ωB97M-V/C-PCM//B3LYP-D4 run on the aqueous cleavage of the Si-Si bond of SiH-Si at a corner of a ten-atom cage cut from silicon and capped with H, as on a (111) face (a cluster model of silicon) by OH⁻, 3 further explicit waters, etchant at 1 mol/L, direct path with no adduct (remark: this method missed its lab check) finished: Gibbs energy of the reactant complex relative to the separated reactants (25 °C) = 38.4 kJ/mol, Gibbs energy of the first transition state relative to the separated reactants (Si-O forms, Si-Si breaks and H transfer, 25 °C) = 65.2 kJ/mol, Gibbs energy of the intermediate relative to the separated reactants (with the bond broken and a new group on the center, 25 °C) = 18.1 kJ/mol, Gibbs energy of the second transition state relative to the separated reactants (H transfer, 25 °C) = 47.9 kJ/mol, Gibbs energy of the product complex relative to the separated reactants (25 °C) = -47.1 kJ/mol
r2SCAN+rVV10 run on H-adsorbed Si(100) (θ = 10.2 H/nm², clean starting surface: p(2×2), buckled dimers), reaction H(g) → H(surface), lateral cell area of 1.18 nm² (remark: this method missed its lab check on metals; a rebuilt layer, which a real surface needn't reach) finished: mean reaction energy (from zero up to this coverage) = -3.10 eV
ωB97M-V//ωB97X-D3(BJ) run on gaseous InClI, name: chloroiodoindium (remark: not checked against measurements; probably a little low, as the bonds to iodine come out too short) finished: vertical electron affinity = 2.65 eV, anion vertical detachment energy = 3.58 eV
scalar-relativistic r2SCAN run on isolated neutral Ne–Ru diatomic system, lowest state identified, spin-unrestricted SCF finished: net number of unpaired spins (0.6 Å apart) = 2, net number of unpaired spins (0.7 Å apart) = 2, net number of unpaired spins (0.8 Å apart) = 2, net number of unpaired spins (0.9 Å apart) = 2, net number of unpaired spins (1 Å apart) = 2, net number of unpaired spins (1.1 Å apart) = 2
DD-PBE0 on HSE06 geometries run on periclase (magnesia), phosphorus dopant on an oxygen site, charge 0, spin 1/2, about D3d symmetry, nucleus: Mg with 6 O at 2.09 to 2.12 Å, 3.61 Å from the atom with the most spin, mean of 2 alike finished: quadrupole coupling eQVzz/h of ²⁵Mg = 0.51 MHz, net spin on the atom (in its Voronoi cell) = -0.002 electrons
rev-vdW-DF2 run on N2H4* → NH2NH* + H* on EtCp-precovered Ru(0001) (1.9 EtCp/nm²), simulation cell of 1.59 nm² in the surface plane (remark: not checked against measurements) finished: reaction energy (each species adsorbed separately) = -0.95 eV
r²SCAN run on AlN (aluminium nitride) (P63mc, No. 186), ordered alloy with Y substituting for 1 of 2 Al atoms, hexagonal wurtzite, P3m1-symmetric AlYN2 cell with no net charge, containing pure Y (0001) atomic layers, stretched along [0001], free of lateral and shear stress (remark: not checked against measurements; earlier instabilities weren't tested) finished: ideal tensile strength (first peak of the true stress) = 26.3 GPa, engineering tensile strain at the peak stress = 17.5 %, change in the ideal tensile strength from the pure host's = -38.5 %
PBE0-D3(BJ)//ωB97X-D3(BJ) run on the gas-phase dissociative electron attachment e⁻ + tBuOH → CH3C(CH2)(CH3)OH⁻ + H, parent molecule: tert-butanol (remark: not checked against measurements) finished: thermochemical threshold energy at 0 K = 3.70 eV
PBE0-D3(BJ) run on gaseous PMe2I finished: P-C distance (centre to ligand) = 1.836 Å, P-I distance (centre to ligand) = 2.461 Å, intrinsic atomic orbital charge on the central P = 0.48 e, Bader charge on the central P = 1.21 e
transition-state theory on rev-vdW-DF2//r2SCAN+rVV10 (no better than guessing on published processes) run on bare W(110) vs. amorphous Si3N4 (4.3 nm⁻² NH2, 4.3 nm⁻² NH), initial uptake of Mo(CO)6 after the inhibitor trimethoxy(propyl)silane (100 Pa; a layer with a one-molecule gap in each cell wherever it stays), precursor pressure of 10 Pa (remark: this method missed its lab check on sticking probabilities; first steps on ideal surfaces, not a film's selectivity; one patch of a glass that a learned potential made; the slab has a lower form; this approach missed its lab check on selectivity) finished: log10 of the uptake rate on W(110) over that on Si3N4 (150 °C) = 13.2
rev-vdW-DF2 run on 2% biaxially tensile-strained free-standing ML 2H-WS2 containing one W_S defect finished: most stable charge with Fermi level in mid gap = 0.00 e
ωB97M-V/SMD//B3LYP-D4 run on the aqueous cleavage of the Si-N bond of Si(NH2)3-N(SiH3)2 (a cluster model of silicon nitride) by water (helped by H2SO4), 3 further explicit waters, etchant at 1 mol/L, its parts already together, associative path (remark: this method missed its lab check) finished: Gibbs energy of the fourth transition state relative to the separated reactants (Si-N breaks, 25 °C) = -34.1 kJ/mol, Gibbs energy of the product complex relative to the separated reactants (25 °C) = -129.8 kJ/mol
ωB97X-D3(BJ) run on activated complex in the gas-phase reaction between NH3 and Si(CH3)(OSiH3)3 yielding CH4 and Si(NH2)(OSiH3)3, singlet path; second reactant: a molecular model of a methyl; surface modeled: a low-k organosilicate finished: Si-N distance (forming bond) = 1.85 Å, Si-N Mayer bond order (forming bond) = 0.81
r2SCAN+rVV10 run on zinc blende GaN with Er on 4.17% of the cation sites, stress-free, one quasi-random Ga46Er2N48 cell finished: volume per cation site = 23.06 Å³
HSE06 run on monoclinic B4C (tetraboron carbide) (Cm, No. 8), chlorine dopant on a carbon site, site 2a, first shell 4 × B at 1.56 Å on average, μi = μi(elemental) (remark: not checked against measurements) finished: formation energy with Fermi level at valence band top (charge -2) = 13.19 eV
PBEsol on rescaled r2SCAN geometries (VASP) run on hexagonal SiC (carborundum) (P63mc, No. 186), Li_i at a (4,1)-type SF on the (0001) plane, 4H polytype, Zhdanov notation read towards the Si face, charge state +1 (remark: not checked against measurements; uncertain by about 0.005 eV from the potential step across the fault) finished: segregation energy (on the lowest site in or beside the fault, negative if bound, from the side of the polar fault on which the guest's energy is lower) = 0.009 eV
ωB97M-V//r2SCAN+rVV10 run on amorphous SiO2 with 4.1 OH per nm², (cyclopentadienyl)tris(dimethylamido)hafnium adsorbed on a full inhibitor layer of bis(dimethylamino)dimethylsilane (bound by SiMe2(NMe2)2 + H* → SiC4H12N* + C2H7N; 2.1 per nm²), less one molecule per cell,, 1.45 nm² cell (remark: not checked against measurements; one patch of a glass that a learned potential made; the reference layer relaxed to a lower form; the slab has a lower form) finished: molecular adsorption energy (negative if bound) = -0.98 eV
r²SCAN run on magnesium aluminum oxide spinel, chromium dopant on a magnesium site finished: unpaired electrons (charge +4) = 0.0, unpaired electrons (charge +3) = 1, unpaired electrons (charge +2) = 2, unpaired electrons (charge +1) = 3, unpaired electrons (charge 0) = 4, unpaired electrons (charge -1) = 5
DD-PBE0 + transition-state theory with r2SCAN prefactors run on oxygen vacancy in amorphous Ga2O3, 180-atom supercell, sample 1 (remark: a learned potential made the glass; not checked against measurements; the highest saddle's energy is only estimated) finished: log10 of the defect's diffusivity in cm²/s (charge +2, at 100 °C) = -27.9, log10 of the defect's diffusivity in cm²/s (charge +2, at 200 °C) = -22.2, log10 of the defect's diffusivity in cm²/s (charge +2, at 300 °C) = -18.5, log10 of the defect's diffusivity in cm²/s (charge +2, at 400 °C) = -15.8
RPBE//r2SCAN+rVV10 run on β-Si3N4(0001) surface with 6.0 OH groups and 6.0 NH groups per nm², etch step (*N)2(*NH)Si(OH) + HCl(g) → (*N)2SiCl(OH)···*NH2 (HCl adding across the Si-N back bond (to *NH)), periodic slab with a lateral area of 1.50 nm² (remark: not checked against measurements; the surface is metastable, as it has a lower form) finished: adsorption energy before reaction (negative if bound) = -0.03 eV, reaction energy (from the separated reactants to the product, at the best site found) = 1.84 eV
B2GP-PLYP-D3(BJ)//ωB97X-D3(BJ) run on electron-attachment-induced fragmentation of vapor-phase Si2H3 into SiHSiH⁻ and neutral H, parent molecule: disilenyl radical (remark: not checked against measurements) finished: thermochemical threshold energy at 0 K = 1.11 eV
r2SCAN on r2SCAN+rVV10 geometries run on bare W(110), C atom (bonded to 2 H and 2 C) of intact adsorbed (2,4-dimethylpentadienyl)(ethylcyclopentadienyl)ruthenium, coverage 0.88 per nm² (remark: partly dissociated, with a bond stretched by over 18%) finished: Bader charge of C (ground state) = 0.12 e, Bader charge of C (with the core hole, counting its charge) = -1.08 e, adsorbate's gain of Bader electrons with the core hole (which overstates the charge transfer) = 0.67
ωB97M-V/SMD//B3LYP-D4 run on aqueous-phase hydrolysis of the In-P linkage by water in the In(OH)2(H2O)-PH2 cluster representing InP, no further explicit waters, etchant at 1 mol/L, hydrolysis (remark: this method missed its lab check; includes the metal's uptake of water; the metal may hold too few waters) finished: electronic energy of the reactant complex relative to the separated reactants = -34.2 kJ/mol, electronic energy of the transition state relative to the separated reactants (In-O forms, In-P breaks and H transfer) = 113.2 kJ/mol, electronic energy of the product complex relative to the separated reactants = 28.1 kJ/mol
r²SCAN run on low-density non-crystalline InGaZnO4 (mass density 5.24 g/cm³), Zn atom (bonded to 4 O at 1.96 to 2.01 Å), sample 8, generated by quenching, no defect introduced (remark: such values missed their lab check; a learned potential made the glass) finished: quadrupole coupling C_Q of ⁶⁷Zn = 22.8 MHz, field-gradient asymmetry η = 0.21